Within PBE, cubic Nb1 O6 Pb2 Zr1 (Fm-3m, cubic) (ε = +1.5% along [110], all other strain components zero) is found to have a density of states within about 0.2 eV of the Fermi energy of 0.391 states/eV per atom, an E(ε) − E(0) of 1.840 meV per atom and an axial stress under uniaxial loading (tensile positive) of 2.656 GPa.
hexagonal Ge3 Sn1 (P6_3mc, hexagonal) (uniaxial [0001] strain of +1.5%) was studied in PBE, where its density of states within about 0.2 eV of the Fermi energy equals 0.066 states/eV per atom, its E(ε) − E(0) equals 1.913 meV per atom and its axial stress under uniaxial loading (tensile positive) equals 1.566 GPa.
Within PBE, CoPt2NiSi4 (Pm) (+3% biaxial strain in the (001) plane) is found to have a density of states within about 0.2 eV of the Fermi energy of 0.317 states/eV per atom, an E(ε) − E(0) of 21.70 meV per atom and an average in-plane normal stress (+ tensile, − compressive) of 8.012 GPa.
Within PBE, TaNbC2 (P4/mmm) is found to have a density of states within about 0.2 eV of the Fermi energy of 0.328 states/eV per atom and an avg. Fermi velocity v_F of 8.761 10⁵ m/s.
monoclinic Ge4 Ni1 Pt2 Ru1 (Pm, monoclinic) (uniaxial [010] strain of -1.5%) was studied in PBEsol, where its density of states within about 0.2 eV of the Fermi energy equals 0.433 states/eV per atom, its E(ε) − E(0) equals 0.709 meV per atom and its axial stress under uniaxial loading (tensile positive) equals -0.796 GPa.
Within rev-vdW-DF2, orthorhombic Fe2 Ni5 Pt1 (Pmmm, orthorhombic) is found to have a density of states within about 0.2 eV of the Fermi energy of 0.866 states/eV per atom, a spin polarization ratio near the Fermi energy of -60.15 % and a maximum site-projected spin moment of 2.937 μ_B.
trigonal Co1 Pt2 Si6 (P-3m1, trigonal) was studied in r2SCAN, where its density of states within about 0.2 eV of the Fermi energy equals 0.162 states/eV per atom.
tetragonal Ag2 Si2 Sr1 (I4/mmm, tetragonal) (at a pressure of 3 GPa) was studied in LDA, where its density of states within about 0.2 eV of the Fermi energy equals 0.274 states/eV per atom.
Within PBE, L12 Pd3Au is found to have a density of states within about 0.2 eV of the Fermi energy of 1.319 states/eV per atom.
Within PBE, hexagonal Co1 Ni1 Ru2 (P-6m2, hexagonal) is found to have a density of states within about 0.2 eV of the Fermi energy of 1.102 states/eV per atom, an avg. Fermi velocity v_F of 3.385 10⁵ m/s, a spin polarization ratio near the Fermi energy of 6.71 %, a maximum site-projected spin moment of 1.081 μ_B, a direction-averaged ω_p of 6.102 eV and an in-plane Drude plasma frequency of 6.840 eV.
Within PW91, CaZrPd4P4 (C2/m) (-0.5% biaxial strain in the (100) plane) is found to have a density of states within about 0.2 eV of the Fermi energy of 0.344 states/eV per atom.
orthorhombic C2 Ge1 Si3 (Imm2, orthorhombic) (-4.5% biaxial strain parallel to (001), zero out-of-plane strain) was studied in r2SCAN, where its density of states within about 0.2 eV of the Fermi energy equals 0.120 states/eV per atom.
Within r2SCAN, rhombohedral Ge1 Sc2 Se2 Te2 (R3m, rhombohedral) (+3% isotropic strain within the (0001) plane) is found to have a density of states within about 0.2 eV of the Fermi energy of 0.229 states/eV per atom.
Within revPBE, orthorhombic Cd2 In1 N1 (Cmcm, orthorhombic) (in the unit cell of Zn2InN) is found to have a density of states within about 0.2 eV of the Fermi energy of 0.200 states/eV per atom.
orthorhombic Bi1 Sb1 Se1 Te2 (Imm2, orthorhombic) was studied in revTPSS, where its density of states within about 0.2 eV of the Fermi energy equals 0.629 states/eV per atom.
cubic zinc phosphide (Pn-3m, cubic) (at a pressure of 4 GPa) was studied in r2SCAN, where its density of states within about 0.2 eV of the Fermi energy equals 0.082 states/eV per atom.